Computed values

Q: What does r²SCAN give for vacant O site near the boundary between non-crystalline HfO2 and non-crystalline In2O3 (0.6 Å into the a-In2O3 from interface 1) (remark: one site in one model; one charge is only metastable; the glass itself may hold the carrier; the same calculation in HSE06 missed its lab check)?
A: The transition level above valence band of amorphous In2O3 (+1/0) is 1.18 eV.